Calculated properties

With r2SCAN, we obtain for a Rh substitutional on Ta (RhTa) in cubic Al2CTa3 [P4132] (1 of 12 replaced) a calculated energy gap between occupied and unoccupied states of 0.000 eV.
Calculations on orthorhombic Ga7NiSb8 [Fmm2] (pair in the close arrangement) with PBEsol yield a calculated energy gap between occupied and unoccupied states of 0.000 eV.
Calculations on Bi at a substitutional site (BiGe) in diamond-cubic Ge (1 of 32 replaced) with r²SCAN+D3(BJ)+SOC yield a calculated energy gap between occupied and unoccupied states of 0.000 eV.
With DSH, we obtain for Pd substituting for Sc in thortveitite (Sc2Si2O7) [C2/m] (16.7% Pd) a calculated energy gap between occupied and unoccupied states of 4.541 eV, a net spin magnetisation per cell of 1 μ_B and a largest on-site spin moment of 0.729 μ_B.
Calculations on a N substitutional on O (NO) (site 3 of 3) in triclinic CuO3Ti [P-1] (1 of 18 replaced) with HSEsol yield a calculated energy gap between occupied and unoccupied states of 1.693 eV, a net spin magnetisation per cell of 1 μ_B and a largest on-site spin moment of 0.747 μ_B.
With PBEsol+D3(BJ), we obtain for Te substituting for Sb in KBaSb [F-43m] (1 in 8) a calculated energy gap between occupied and unoccupied states of 0.000 eV.
Calculations on an O substitutional on N (ON) (site 2 of 2) in trigonal AsIn6N2P3 [P3m1] (1 of 8 replaced) with HSE06 yield a calculated energy gap between occupied and unoccupied states of 0.000 eV.
With optB88-vdW, we obtain for a Ni substitutional on S (NiS) (site 2 of 3) in monoclinic S3Ti [P21/m] (16.7% Ni doping) a calculated energy gap between occupied and unoccupied states of 0.000 eV.